Computed values

Within LC-ωPBE-D3(BJ)/SMD//B3LYP-D4, the aqueous cleavage of the Si-O bond of SiF3-OAl(OH)3⁻ (a cluster model of a silicate of Al) by water (model with 3 extra explicit waters, reacting associatively in pure water) (remark: this method missed its lab check; in ωB97M-V/SMD it lies below a neighboring minimum, so is no barrier from that side; includes the metal's uptake of water; the metal may hold too few waters; forms with a further bridge, which can be much lower, were left out) is found to have a Gibbs energy of the fifth transition state relative to the separated reactants (H transfer, 25 °C) of 25.3 kJ/mol.